Computed values

Crystal & Symmetry & System & Theory & Remark & Result \\
\hline
SiH3CH3* on TaSi2(10-12) (Si-terminated) with 7.9 Br per nm² pre-adsorbed & - & surface cell area 1.53 nm² & optB88-vdW//rev-vdW-DF2 & the layer has a lower arrangement that the search missed; may include a further rebuilding of the surface; a rough estimate, and no saddle; the path's top lies elsewhere & adlayer penetration energy, referenced to the gas-phase molecule 1.08 eV \\
HZO & Pc, #7 & tungsten substitutional on hafnium neighboring a gallium substitutional on hafnium (WHf–GaHf), atomically ordered alloy, global-minimum geometry for each charge state q & DFT-HSE06 & the supercell may bias an open shell's anisotropy; not checked against measurements & dΔE_f/dε for (001) in-plane biaxial strain (positive in tension), q = -1, εF = 0 at the VBM 53 meV/%; strain sensitivity of the charged-state formation energy at the VBM, q = -1, uniaxial tensile stress along [100], signed per unit tensile strain 17 meV/% \\
hydroxylated α-Al2O3(0001) slab carrying 15.3 bridging OH groups per square nanometre & - & reaction O-H* + YCp3 → O-Y(C5H5)2* + CpH (first ligand exchange), 1.37 nm² supercell & r²SCAN+rVV10 & - & ZPE contribution to Ea (from the adsorbed state) -0.14 eV; ΔE_ZPE of the TS, referenced to infinitely separated reactants -0.19 eV; ΔE_ZPE of reaction, separated products minus separated reactants -0.07 eV \\
Si(110), with one H on each top Si atom & - & etch step (*Si)(*SiH)2Si• + Cl2(g) → (*Si)(*SiH)2SiCl + Cl(g) (the dangling bond taking Cl from Cl2), 1.25 nm² cell & r²SCAN+rVV10 & this method missed its lab check on barriers; no saddle was found; semilocal DFT tends to lower or remove radicals' barriers; the barrier from the intact adsorbed state is unknown & reaction barrier relative to the initial structure of the pathway 0.00 eV \\
bixbyite indium sesquioxide & - & gallium substitutional on indium neighboring an aluminum substitutional on indium (GaIn–AlIn), charge +1, spin 1/2, on the In site with 6 O at a mean 2.18 Å and the In site with 6 O at a mean 2.19 Å, about C1 symmetry, nucleus: Al with 6 O at 1.91 to 2.05 Å, part of the defect, 1.96 Å from the atom with the most spin & r²SCAN on HSE06 geometries & the isotropic part lacks core polarization & ²⁷Al Fermi contact coupling A_iso -20.3 MHz; b(²⁷Al) = (A∥ − A_iso)/2 0.80 MHz \\
neutral Cl atom loss from gas-phase LaCl3(thf) on electron-impact ionization, e⁻ + LaCl3(thf) → LaCl2(thf)⁺ + Cl + 2 e⁻ & - & thf: tetrahydrofuran & B2GP-PLYP-D3(BJ)//ωB97X-D3(BJ) & not checked against measurements & thermochemical threshold at 0 K 10.52 eV \\
LiNbO3-type lithium tantalate & - & rhodium substitutional on lithium (RhLi) & DFT-HSE06 & - & Rh–O nearest-neighbour bond length for charge -2 2.02 Å; distance of the Rh atom from the lattice site, charge -2 0.94 Å \\
purple gold & Fm-3m, #225 & free-standing (110) slab, 2.34 nm thick,, 11-atomic-layer film with current flowing along [1-10] at 300 K & RPBE on rescaled r²SCAN geometries & not checked against measurements & ballistic conductance per unit width at E − EF = -0.2 eV 19.6 G₀/nm; ballistic conductance per unit width at E − EF = -0.1 eV 19.4 G₀/nm; ballistic conductance per unit width at E − EF = +0.1 eV 18.9 G₀/nm; ballistic conductance per unit width at E − EF = +0.2 eV 18.5 G₀/nm \\
SiO2(101) (α-cristobalite, OSiMe3: 2.4 nm⁻², OH: 2.4 nm⁻²) & - & C atom (in a molecule with no bond to the surface; bonded to 3 H and N; C-N 1.46 Å) of intact adsorbed Sn(NMe2)4, areal coverage of 0.61 per square nanometer & r²SCAN ΔSCF on r²SCAN+rVV10 geometries & not checked against measurements; one of several forms of this termination; at best metastable, as a reacted form is lower & C 1s CLS w.r.t. C coordinated to 3 H and 1 N in a free Sn(NMe2)4 molecule -1.22 eV; initial-state contribution to the C 1s core-level shift relative to C bonded to 3 H and N in gas-phase Sn(NMe2)4 -0.29 eV; screening part of the carbon 1s chemical shift, ref. C bound to 3 H and N in gaseous TDMASn -0.93 eV \\
intermediate species in the vapor-phase ligand exchange of W(CH3)Cl4 with Al(CH3)3 producing W(CH3)2Cl3 and Al(CH3)2Cl & - & doublet, with both the old and the new bonds & ωB97X-D3(BJ) & - & S − S(separated reactants) at 298 K and 1 bar -187.6 J/(mol K); Hirshfeld fragment charge (first reactant) -0.12 e; summed atomic spin populations Σρ_spin of the reactant 1 fragment 0.98 \\
an O vacancy near the interface of Al2O3 on GaN(0001) & - & 1.1 Å into the amorphous Al2O3 from interface 2, the N face, (000-1), of GaN against Al2O3, total charge +2, reaction: among the atoms of H in the O vacancy + H on a nearby anion, a step that breaks N-H, Al-H, Al-O, Al-H and Al-O and forms N-Al, Al-H, Al-H and O-H & r²SCAN + harmonic transition-state theory & one path at one site in one model; a more direct path may be much lower; only H's modes are counted; no tunnelling; not checked against measurements & forward H/D kinetic isotope effect at 125 °C 3.1; forward H/D kinetic isotope effect at 400 °C 2.1; H/D KIE for the reverse step at 125 °C 3.3; H/D KIE for the reverse step at 400 °C 2.2 \\
bare (10-10) surface of AlN & - & ordered monolayer of the phosphonic acid C2H7O3P (R-PO(OH)2 → RPO3H* + H*, R = ethyl, H* on a surface anion), grafting density 3.24 molecules/nm², 1 per simulation cell & optB88-vdW on rev-vdW-DF2 geometries & this kind of calculation missed its lab check; such changes were mostly too negative; protons moved, so the layer isn't quite the equation's product & work function change upon coating (vacuum level shift, no band bending) 0.70 eV \\
baddeleyite-type hafnium dioxide & - & yttrium substitutional on hafnium neighboring a fluorine substitutional on oxygen (YHf–FO), charge 0, on the O site with 3 Hf at 2.04 to 2.14 Å, atom: Y with 6 O at 2.15 to 2.33 Å and 1 F at 2.24 Å, part of the defect & r²SCAN ΔSCF & such values missed their lab check, which had only other elements & ΔEB(Y 3d) relative to Y_Hf (q = -1) 0.56 eV; initial-state component of the Y 3d XPS chemical shift, referenced to yttrium substituting for hafnium in the -1 charge state 0.52 eV; Y 3d XPS shift due to final-state effects (referenced to yttrium substituting for hafnium in the -1 charge state) 0.04 eV \\
ZrO2 + 6.25 at.% Nd (cation basis), orthorhombic Pbca, antipolar, with 1.56% of O sites empty to balance the dopant charge & - & epitaxially strained to the (001) plane of the polar phase at 0% biaxial strain, in its own lowest-energy orientation, single Zr30Nd2O63 SQS & r²SCAN+rVV10 & not checked against measurements & ΔE relative to the polar Pca2_1 film -6.0 meV per formula unit \\
oxidation of the In–As bond in the InAs cluster model In(OH)2(H2O)-AsH2 by H2O2 in aqueous solution & - & explicit solvation by 3 extra waters, 1 molar etchant, oxidation in more than one elementary step & r²SCAN-D4/SMD//B3LYP-D4 & this method missed its lab check; the change with temperature is unreliable; the metal has fewer neighbors than in many solids, so may react far more easily than its film; the metal may hold too few waters; ωB97M-V's barriers on metals are below measured ones & log10 of the reaction rate per bond in 1/s from the Eyring equation at 80 °C with 1 M etchant 2.7 \\
gallium(III) nitride & - & vacancy on the gallium sublattice neighboring a manganese substitutional on gallium (VGa–MnGa), charge +2, spin 5/2, about Cs symmetry, nucleus: Mn with 4 N at 1.68 to 1.87 Å, part of the defect and with the most spin & DFT-HSE06 & a state with opposed spins is lower; the ground state is unsure & local spin population from Voronoi analysis 2.209 electrons; s-projected spin magnetization within the atom's PAW sphere 0.015 electrons; p-orbital spin population in the atom's PAW sphere 0.002 electrons; Nd↑ − Nd↓ in the atom's PAW sphere 2.160 electrons \\